Computed values

- Zr2TiAl(110) slab (Fm-3m), 7.2-Å-thick slab: DFT-r2SCAN ⟨dNN⟩ 2.913 Å, slab thickness between the outermost nuclei 4.825 Å, minimum atomic pair distance r_min 2.865 Å
- SrFeN2(010) slab (P21/c), 15.3-Å-thick slab: DFT-r2SCAN ⟨dNN⟩ 1.936 Å, slab thickness between the outermost nuclei 14.00 Å, minimum atomic pair distance r_min 1.634 Å
- LaPt, film with its surfaces parallel to the (110) planes, ~13 Å thick, outermost La replaced by Sc: DFT-PBEsol ⟨dNN⟩ 2.765 Å, z_max − z_min of the atomic positions 10.33 Å, nearest-neighbour distance from a substitution site to the rest of the slab 2.603 Å
- MnPd4(110) slab (I4/m), 8.6-Å-thick slab: DFT-r2SCAN (remark: not the ground state) ⟨dNN⟩ 2.687 Å, slab thickness between the outermost nuclei 7.588 Å, minimum atomic pair distance r_min 2.662 Å
- Cu2O3(010) slab (Fdd2), 5.9-Å-thick slab: DFT-HSE06 ⟨dNN⟩ 1.765 Å, slab thickness between the outermost nuclei 4.712 Å, minimum atomic pair distance r_min 1.740 Å
- Ni3Te2Se4(110) slab (C2/m), 14.4-Å-thick slab: DFT-r2SCAN ⟨dNN⟩ 2.388 Å, slab thickness between the outermost nuclei 13.82 Å, minimum atomic pair distance r_min 2.246 Å
- Ti5RhSb2(101) slab (I4/mcm), 9.2-Å-thick slab: DFT-r2SCAN ⟨dNN⟩ 2.587 Å, slab thickness between the outermost nuclei 8.170 Å, minimum atomic pair distance r_min 2.353 Å
- Ba3SiCl2(100) slab (Immm), 11.7-Å-thick slab: DFT-r2SCAN ⟨dNN⟩ 3.154 Å, slab thickness between the outermost nuclei 9.646 Å, minimum atomic pair distance r_min 3.100 Å
- PBr5(010) slab (Pbcm), 8.8-Å-thick slab: DFT-PBEsol ⟨dNN⟩ 2.319 Å, slab thickness between the outermost nuclei 7.590 Å, minimum atomic pair distance r_min 2.188 Å
- YNiF5(110) slab (C2/c), 10.1-Å-thick slab: DFT-HSE06 (remark: not the ground state) ⟨dNN⟩ 2.019 Å, slab thickness between the outermost nuclei 8.308 Å, minimum atomic pair distance r_min 1.892 Å
- La5YAg4(110) slab (P4/mmm), 5.3-Å-thick slab: DFT-r2SCAN ⟨dNN⟩ 3.089 Å, slab thickness between the outermost nuclei 2.905 Å, minimum atomic pair distance r_min 3.040 Å
- Y6RuSb2(10-10) slab (P-62m), 21.1-Å-thick slab: DFT-r2SCAN ⟨dNN⟩ 3.035 Å, slab thickness between the outermost nuclei 19.52 Å, minimum atomic pair distance r_min 2.791 Å
- FeCoNi3(100) slab (I4mm), 4.9-Å-thick slab: DFT-r2SCAN ⟨dNN⟩ 2.375 Å, minimum atomic pair distance r_min 2.299 Å
- ScZrBi, film with its surfaces parallel to the (001) planes, ~8 Å thick, indexed on the ordered crystal's axes, outermost Sc replaced by Lu: DFT-PBEsol ⟨dNN⟩ 2.989 Å, z_max − z_min of the atomic positions 4.967 Å, nearest-neighbour distance from a substitution site to the rest of the slab 2.989 Å
- RhCo(110) slab (I41/amd), 9.0-Å-thick slab: DFT-r2SCAN ⟨dNN⟩ 2.491 Å, slab thickness between the outermost nuclei 7.544 Å, minimum atomic pair distance r_min 2.442 Å
- KTlCl4(001) slab (I41/a), 3.8-Å-thick slab: DFT-HSE06 ⟨dNN⟩ 2.568 Å, slab thickness between the outermost nuclei 2.647 Å, minimum atomic pair distance r_min 2.442 Å
- HfTiN2 (P-3m1), (10-10) surface, 6.2 Å film: DFT-r2SCAN ⟨dNN⟩ 2.034 Å, slab thickness between the outermost nuclei 5.275 Å, minimum atomic pair distance r_min 1.909 Å
- ZnReF6(11-20) slab (R-3), 5.2-Å-thick slab: DFT-r2SCAN ⟨dNN⟩ 1.929 Å, slab thickness between the outermost nuclei 4.398 Å, minimum atomic pair distance r_min 1.882 Å
- Mg3ZnAl(100) slab (C2/m), 10.4-Å-thick slab: DFT-r2SCAN ⟨dNN⟩ 2.747 Å, slab thickness between the outermost nuclei 9.117 Å, minimum atomic pair distance r_min 2.627 Å
- MgZr2Rh(110) slab (P4mm), 4.6-Å-thick slab: DFT-r2SCAN ⟨dNN⟩ 2.703 Å, slab thickness between the outermost nuclei 2.272 Å, minimum atomic pair distance r_min 2.532 Å
- Pt3B2 (R-3c), (10-10) surface, 5.1 Å film: DFT-r2SCAN ⟨dNN⟩ 2.041 Å, slab thickness between the outermost nuclei 3.528 Å, minimum atomic pair distance r_min 1.879 Å
- VTe2 (R3m), 2D sheet, 2-layer stack: r2SCAN+D3(BJ) ⟨dNN⟩ 2.707 Å, z_max − z_min of the atomic positions 10.37 Å, mean interlayer distance 6.900 Å
- CaZn2GaAl, film with its surfaces parallel to the (100) planes, approximately 10 Å in thickness, {100}-oriented in the parent tetragonal frame, cadmium in place of the outermost aluminum: DFT-PBEsol ⟨dNN⟩ 2.625 Å, z_max − z_min of the atomic positions 8.594 Å, nearest-neighbour distance from a substitution site to the rest of the slab 2.642 Å
- Sn2Si7C(11-20) slab (R3m), 7.7-Å-thick slab: DFT-r2SCAN ⟨dNN⟩ 2.231 Å, slab thickness between the outermost nuclei 7.377 Å, minimum atomic pair distance r_min 1.774 Å
- Cd3ZnS2Te2 (P3m1), (11-20) surface, 4.3 Å film: DFT-HSE06 ⟨dNN⟩ 2.467 Å, slab thickness between the outermost nuclei 3.154 Å, minimum atomic pair distance r_min 2.269 Å
- SrCo2Ga2(100) slab (P4/nmm), 8.3-Å-thick slab: DFT-PBEsol ⟨dNN⟩ 2.447 Å, slab thickness between the outermost nuclei 7.374 Å, minimum atomic pair distance r_min 2.252 Å
- Zr2Ni4ZnAl (P-3m1), (10-10) surface, 3.5 Å film: DFT-r2SCAN ⟨dNN⟩ 2.372 Å, slab thickness between the outermost nuclei 2.083 Å, minimum atomic pair distance r_min 2.345 Å
- Bi2S2Te (R-3m), sheet, 1 layer: HSE06+D3 ⟨dNN⟩ 2.831 Å, z_max − z_min of the atomic positions 6.992 Å, unit-cell parameter a 4.131 Å
- Ba2InO3Br(100) slab (P4/nmm), 6.4-Å-thick slab: DFT-HSE06 ⟨dNN⟩ 2.421 Å, slab thickness between the outermost nuclei 4.542 Å, minimum atomic pair distance r_min 2.074 Å
- Sc5Rh6Ga (Immm), (001) surface, 6.7 Å film: DFT-r2SCAN ⟨dNN⟩ 2.652 Å, slab thickness between the outermost nuclei 4.720 Å, minimum atomic pair distance r_min 2.592 Å
- Ga2Te5(101) slab (I4/m), 10.3-Å-thick slab: DFT-HSE06 ⟨dNN⟩ 2.610 Å, slab thickness between the outermost nuclei 9.310 Å, minimum atomic pair distance r_min 2.530 Å
- TiSiSb (P4/nmm), (100) surface, 5.4 Å film: DFT-r2SCAN ⟨dNN⟩ 2.658 Å, slab thickness between the outermost nuclei 3.892 Å, minimum atomic pair distance r_min 2.476 Å